[r2SCAN+rVV10] isolated slab with 6 metal-atom layers built from bulk non-polar Pbcn ZrO2 in the (001) orientation, indexing cell 5.0 Å × 5.6 Å × 5.2 Å, H2O uptake of 2 per 28 Å² per side (remark: not checked against measurements; the Pbcn crystal isn't quite a minimum; it may have no barrier to the lower form; only metastable): average bond length of 3-fold coordinated surface O = 2.11 Å, average Bader charge on surface O atoms bonded to 3 cations = -1.34 e, average metal–OH bond length of surface μ_1-OH = 2.06 Å, average Bader charge of surface OH bonded to 1 cation = -0.68 e, mean cation–OH bond distance for 2-fold coordinated OH at the surface = 2.15 Å, mean QTAIM charge of surface OH with 2 nearest-neighbour cations = -0.69 e
[r2SCAN+rVV10] unsupported 6-cation-layer (100) slab cleaved from ferroelectric o-Hf0.5Zr0.5O2 (Pca21), [001] polar axis, Hf and Zr on alternating atomic planes, H2O adsorbed on both surfaces at 4 per 26 Å² each (remark: not checked against measurements): mean bond distance from O to its 3 nearest-neighbor cations at the surface the polarization points toward = 2.13 Å, average q_Bader of O bound to 3 cations (P+ face) = -1.34 e, avg. OH–cation bond length (OH bound to 1 cation, positive polar face) = 2.14 Å, mean Bader charge on OH bonded to 1 cation at the positive polar face = -0.70 e, mean metal–OH distance for OH bonded to 2 metal atoms at the positive polar face = 2.13 Å, mean Bader charge on OH bonded to 2 cations at the positive polar face = -0.67 e